wurtzite GaN, Alᵢ, q = +1 by PBEsol (remark: rough, as an atom is too loosely held to be harmonic) -> minimum principal value of the onsite force-constant tensor Φ_ii of the aluminum atom 18.1 eV/Å², middle eigenvalue of the on-site force-constant matrix of Al 18.1 eV/Å², largest eigenvalue of the on-site force-constant matrix of Al 23.3 eV/Å²
ZnTe (space group F4̄3m, #216), Al_Zn, q = +1 by PBEsol -> on-site IFC of Al (isotropic) 8.1 eV/Å²